Compound & Space group & Functional & E$_f$ [eV/atom] \\
\hline
MoGaCuO$_5$ & P$\bar{1}$, no. 2 & r2SCAN meta-GGA & -1.75 \\